{"formula": "reaction Ru(Me-amd)2(CO)2* + H* → Ru(Me-amd)(CO)2* + HMe-amd* on Ru/Si-terminated CsCl-type RuSi(110)", "case": "HMe-amd: N,N'-dimethylacetamidine, Me-amd: N,N'-dimethylacetamidinate", "xc": "r2SCAN+rVV10//rev-vdW-DF2", "remark": "the same calculation in rev-vdW-DF2 missed its lab check; the saddle is only one stage's, and another may be higher; the barrier may be far too high, as the path may not begin at the reactant's lowest pose; DFT didn't follow the whole path", "activation energy relative to the separately adsorbed reactants [eV]": 0.82}
{"formula": "α-cristobalite SiO2(101) surface with 4.9 single silanol groups/nm²", "case": "reaction O-Sn(NMe2)3* + H2 → O-SnH(NMe2)2* + HNMe2 (co-reactant's ligand exchange; following O-H* + Sn(NMe2)4 → O-Sn(NMe2)3* + HNMe2; the grafted Sn is bonded to one O of the surface), in-plane supercell area of 1.63 nm²", "xc": "RPBE//r2SCAN+rVV10", "remark": "r2SCAN+rVV10 missed its lab check on barriers", "intrinsic activation energy (adsorbed state to transition state) [eV]": 0.97, "energy of the activated complex with the isolated reactants taken as zero [eV]": 1.04, "E_a,rev (from adsorbed products) [eV]": 1.03, "overall barrier E_b (biggest climb from any state to a downstream state, up to and including desorption) [eV]": 1.04}